Simulation summary

| Compound | Space group | Theory | Shear modulus [GPa] | Young's modulus [GPa] |
|---|---|---|---|---|
| Bi₈Pd₃La₄ | P-4m2, tetragonal | r2SCAN+rVV10 | 24 | 64 |